Calculated properties

Within DFT (PBEsol), Pt₃Pd₂In in Fddd, #70 (-1% biaxial strain in the (001) plane) is found to have a mean density of states in a window of roughly ±0.4 eV centred on EF of 0.841 states/eV per atom and an average in-plane stress (tensile positive) of -2.977 GPa.